Simulation summary

1. AlAs, (110) film, about 12 Å thick, with Sb for the outermost As: PBE0@PBE valence band maximum below the vacuum level 5.45 eV